Computed values

EAM (force field) predicts that the Ag-Au-Cu compound Ag5AuCu2 (I4/mmm) has a volume of 16 Å³/atom. DFT-r2SCAN predicts that CdHgS2 (cadmium mercury sulfide) (C2) (+2.4% biaxial strain in the (010) plane, other dimensions held) (remark: doubtful: two programs disagree under PBEsol) has a shortest distance from S to its first shell of neighbours of 2.402 Å. TASK gives chalcopyrite magnesium germanium phosphide a calculated band gap of 2.2 eV. As measured, MgGeP2 (sphalerite, F-43m) has a band gap of 2.0 eV. PBEsol+DMFT predicts that NbCo2Si2 (niobium cobalt silicide) (I4/mmm) has a largest lasting moment of a d shell in the paramagnet of 0.121 μB, a largest instantaneous moment of a d shell of 1.736 μB and a mass enhancement of the quasiparticles of 1.260. DFT-HSE06 gives the Co-Al compound Co5Al (Amm2) (remark: doubtful: it relaxed to a cell whose proportions differ from the given one's by over 8%) a volume of 12 Å³/atom. DFT (LDA) predicts that hexagonal zinc metatitanate has a volume of 10 Å³/atom. DFT-r2SCAN predicts that CsP3 (cesium phosphide) (I4/mcm) (remark: without LO-TO splitting) has a highest zone-center phonon frequency of 824 cm-1. PET-OMat-S (machine-learned potential) gives SnB2TiS6 (R-3) a volume of 20 Å³/atom. DFT-r2SCAN predicts that MgCaNi2P2 (P-3m1) has a resistivity times mean free path, ρλ (along c) of 18.09 10⁻¹⁶ Ω m². DFT-HSE06 gives the Ca-Pt-Al compound CaPtAl (P-62m) a bulk modulus of 89 GPa. DFT-PBEsol predicts that CdBr3 (cadmium bromide) (C2) has a mean distance from Br to its 2 nearest neighbours of 2.584 Å. DFT-PBEsol gives Cd4SnS3Se2 (Imm2) a formation energy of -0.5 eV/atom. rMS-RPBEl gives AsAt3 (R-3) (remark: doubtful: it includes the strain energy of another functional's geometry) a formation energy of -0.4 eV/atom. DFT (LDA) gives Ba4ZnAl (P4/mmm) a formation energy of -0.1 eV/atom. DFT-HSE06 predicts that Cu2InGaTe4 (I-42m) has a volume of 29 Å³/atom. DFT-HSE06 gives CdHe2TiF6 (Fm-3m) a lowest optical phonon at the zone centre (negative if imaginary) of 51.56 cm⁻¹. DFT-PBEsol gives Ni2In-type MnCoGe (-3% uniaxial strain along [11-20]) a calculated band gap of 0.0 eV. DFT (LDA) gives the Mn-Fe-Al-In compound Mn2Fe4AlIn5 (I4/mmm) (remark: doubtful: it includes the strain energy of another functional's geometry) an energy of mixing from MnFe2Al3 and MnFe2In3 in the P4/mmm structure of 23.56 meV/atom. DFT-PBEsol predicts that Nb2Mn3Ge (niobium manganese germanide) (R-3m) has a volume of 13 Å³/atom. DFT-r2SCAN predicts that K2TlGaSe6 (Cm) has a hole mass (harmonic mean over directions) of 0.408 m_e and a highest zone-centre vibration of the computed cell of 214.6 cm⁻¹. DFT-r2SCAN predicts that CuAu2InSb2 (copper gold indium antimonide) (P-4m2) (on the lattice of AgAu2InSb2) has a density of states within about 0.2 eV of the Fermi level of 0.328 states/eV per atom, a Drude plasma energy (mean over directions) of 4.386 eV, a Drude plasma energy (in the basal plane) of 4.300 eV, a Drude plasma energy (along c) of 4.553 eV, a resistivity times mean free path, ρλ (mean over directions) of 20.40 10⁻¹⁶ Ω m² and a resistivity times mean free path, ρλ (in the basal plane) of 20.85 10⁻¹⁶ Ω m². DFT-r2SCAN predicts that YInSe2 (yttrium indium selenide) (R3m) has a volume of 29 Å³/atom. DFT (LDA) predicts that Ga5NPAs3 (Cm) has a calculated band gap of 0.0 eV. DFT-PBEsol predicts that Rb2NbSeCl5 (I4mm) (at 4 GPa) (remark: doubtful) has a static dielectric constant of 8. DFT (LDA) gives the Ta-Rh-Cu compound Ta2RhCu (P4/mmm) a calculated band gap of 0.0 eV. RS-DDH gives scheelite calcium tungstate (-2% uniaxial strain along [001]) a calculated smallest direct gap of 6.683 eV. DFT-r2SCAN predicts that Mg2OsRuO8 (P2) has a formation energy of -1.7 eV/atom. RPA@r²SCAN gives BaGaH5 (barium gallium hydride) (P21) (remark: doubtful: it includes the strain energy of another functional's geometry) a formation energy of -0.3 eV/atom. mTASK gives Li4AuI2Cl (P2/m) a calculated smallest direct gap of 3.651 eV. DFT-PBEsol gives NiSiP2 (P-4m2) an elastic Debye temperature of 434.3 K. DFT-r2SCAN predicts that CuAuZnGeSe4 (I-4) has a lowest optical phonon at the zone centre (negative if imaginary) of 14.49 cm⁻¹. MS-B86bl predicts that the Cu-Sn compound CuSn2 (Fm-3m) (remark: doubtful) has a density of states within about 0.2 eV of the Fermi level of 0.492 states/eV per atom and a mean Fermi velocity of 10.86 10⁵ m/s.